First-principles data

With OFR2, we obtain for the Mo_Hf defect in hafnium trisulfide in P21/m (1 of 8 replaced) (remark: doubtful: it includes the strain energy of another functional's geometry) a ΔE_sub of 3.62 eV.
Calculations on Au2SnSr3 in P4/mmm with GGA-PBEsol yield a lowest zone-center optical phonon frequency (negative if imaginary) of 45.37 cm-1.
Calculations on a neutral Hf-on-Ti antisite in HfTiMn4 in F-43m (24-atom cell, from the pure elements) with r²SCAN (remark: doubtful) yield a formation enthalpy of 0.09 eV.
Calculations on a neutral Sb-on-Te antisite (next to 3 Ge and 3 Sb) in InSbGeTe4 in R3m (28-atom cell, from the pure elements) with vdW-DF3-opt2 yield a formation enthalpy of 0.67 eV.